DFT results

## the reaction Ru(chd)* → Ru* + chd* on Ru(10-15), chd: 1,3-cyclohexadiene
rev-vdW-DF2 results
remark: this method puts whole depositions too far uphill
ΔE of reaction with adsorbates at infinite separation: 0.02 eV